{"compound": "UCoGe (010) surface", "space_group": "Pnma, no. 62", "system": "8.7 Å thin film", "method": "DFT-PBEsol", "WF [eV]": 3.85}
{"compound": "NbPdTe2", "space_group": "P21/c", "system": "sheet, 1 layer", "method": "r²SCAN+D3(BJ)", "WF [eV]": 4.61}
{"compound": "HfZn2Ga2 (001) surface", "space_group": "Cmcm, no. 63", "system": "7.7 Å thin film", "method": "optPBE-vdW", "WF [eV]": 4.46}
{"compound": "V4AlC2P (11-20) surface", "space_group": "P-6m2, no. 187", "system": "4.4 Å thin film", "method": "DFT (LDA)", "WF [eV]": 4.69}
{"compound": "Pd2Sn4Sb (0001) surface", "space_group": "R-3m, no. 166", "system": "9.5 Å thin film", "method": "OFR2", "WF [eV]": 4.15}
{"compound": "MgY2Ga2 (100) surface", "space_group": "P4/mbm, no. 127", "system": "11.0 Å thin film", "method": "DFT-r2SCAN", "WF [eV]": 3.20}
{"compound": "Mg6Bi2N (111) surface", "space_group": "Fm-3m, no. 225", "system": "20.8 Å thin film", "method": "DFT-PBEsol", "WF [eV]": 3.58}
{"compound": "Ti4SiC2Sb", "space_group": "P-6m2", "system": "(11-20) surface, 4.7 Å film", "method": "DFT-PBEsol", "WF [eV]": 3.80}
{"compound": "marcasite-type nickel diarsenide (100) surface", "system": "9.5 Å thin film", "method": "r²SCAN+rVV10", "WF [eV]": 4.90}
{"compound": "PuRh3 (111) surface", "space_group": "Pm-3m, no. 221", "system": "6.8 Å thin film", "method": "DFT-HSE06", "WF [eV]": 3.95}
{"compound": "Au2Sn (101) surface", "space_group": "I4/mmm, no. 139", "system": "17.0 Å thin film", "method": "SOGGA", "WF [eV]": 4.20}
{"compound": "η-Mn3N2", "space_group": "I4/mmm", "system": "(110) surface, 4.0 Å film", "method": "DFT-PBEsol", "remark": "not the ground state", "WF [eV]": 4.10}